Computed values

tetragonal Zr₆Zn₄InSn (#139) by rev-vdW-DF2 (remark: doubtful: it includes the strain energy of another functional's geometry) → energy of formation -0.30 eV per atom
tetragonal Au₄Sn₃ (#139) by PBEsol → energy of formation -0.08 eV per atom
cubic La₆In₂NO (#225) by r2SCAN → energy of formation -1.37 eV per atom
tetragonal W₂IrRh (#123) by BEEF-vdW → energy of formation -0.20 eV per atom
monoclinic KLa₂NbO₆ (#12) by HSE06 → energy of formation -3.14 eV per atom
monoclinic GeSbF₅ (#15) by r2SCAN → energy of formation -2.21 eV per atom
tetragonal Ni₆AlSi (#123) by PBEsol → energy of formation -0.49 eV per atom
tetragonal KBiSn₂O₆ (#99) by HSE06 → energy of formation -1.49 eV per atom
tetragonal Cs₂MgI₂Br₂ (#139) by r2SCAN → energy of formation -1.88 eV per atom
tetragonal ZnIn₆SiN₈ (#111) by PET-MAD-S 1.6 (machine-learned potential) → energy of formation -0.25 eV per atom
tetragonal Mg₃Y₂Sc (#123) by rMS-RPBEl → energy of formation -0.09 eV per atom
tetragonal AuCuIn₂Se₄ (#82) by r2SCAN+D3(BJ) → energy of formation -0.44 eV per atom
trigonal As₃GaN₄ (#156) by r2SCAN → energy of formation 0.75 eV per atom
CuIn (P6/mmm) by r2SCAN+D3(BJ)-ATM → energy of formation -0.04 eV per atom
cubic Ir₂ZnGe (#225) by PBEsol → energy of formation -0.20 eV per atom
ScPd4CuGa2 (P4/mmm) by rev-vdW-DF2 (remark: doubtful: it includes the strain energy of another functional's geometry) → energy of formation -0.63 eV per atom